Computed values

Q: What does r²SCAN give for TiPd5Au6 [#65]?
A: The CIELAB lightness L* is 84, the CIELAB red-green coordinate a* is -1, the color parameter b* is 2 and the C* (CIELAB color) is 3.

Q: What does r²SCAN give for CeTm3S6 [#11]?
A: The bulk modulus B is 79 GPa.

Task: estimate the r2SCAN+U result for Na3CaMgCr3Si8O24 [#3].
Answer: magnetic moment per atom 0.23 μB/atom

Q: What does r²SCAN give for Ce5Ru3Al2 [R3]?
A: The Ce 5d orbital occupancy per atom is 2.3, the barycentre of the filled part of the Ce 5d band referenced to the Fermi energy is -2.14 eV, the Ce 4f orbital occupancy per atom is 1.1, the barycentre of the filled part of the Ce 4f band referenced to the Fermi energy is -0.76 eV, the Ru 4d orbital occupancy per atom is 7.3 and the barycentre of the filled part of the Ru 4d band referenced to the Fermi energy is -2.50 eV.

Task: estimate the r²SCAN result for Zr3Pt3In2Al [#38].
Answer: DOS(E_F) 0.24 per eV per atom

Q: What does r2SCAN+rVV10 give for Y2PdTe [#160]?
A: The unscreened Drude plasma frequency ħω_p is 2.31 eV, the lowest principal unscreened plasma frequency is 2.17 eV, the first (lowest) plasmon energy is 13.48 eV, the plasmonic quality factor −ε_1/ε_2 at 633 nm is 0.03, the solar absorptivity of the opaque material is 55 % and the visible light transmittance of a 10 nm film is 58 %.

Task: estimate the r2SCAN+U result for KMoO(P2O7) [P21/c].
Answer: hole effective mass along the a axis 2.5 m_e

Q: What does r2SCAN+rVV10 shifted to the HSE06 gap give for CrMoSe2S2 [P-6m2]?
A: The refractive index extrapolated to infinite wavelength is 4.17, the optical permittivity ε_opt is 17.4, the n(589 nm) is 4.08, the long-wavelength birefringence is 1.588, the birefringence Δn at 589 nm is 1.003 and the lowest photon energy with direct absorption coefficient α_dir ≥ 1 μm⁻¹ is 0.79 eV.